First-principles data

- reaction Cu(acac)2* → Cu(acac)* + acac* on Al-terminated θ-CuAl2(001) precovered with 3.8 CH3 per nm², 1.83 nm² cell, acac: acetylacetonate: harmonic transition-state theory on r²SCAN+rVV10//rev-vdW-DF2 (remark: the same calculation in rev-vdW-DF2 missed its lab check on clean surfaces' barriers; the surface itself rearranges; an adsorbed state may be short-lived; it may split as it lands; the search may have missed a lower arrangement of the layer; may be too fast, as any rise to the separated fragments isn't counted) log10 of the forward rate constant in s⁻¹ (200 °C) 7.5, log10 of the forward rate constant in s⁻¹ (300 °C) 8.4, log10 of the forward rate constant in s⁻¹ (400 °C) 9.1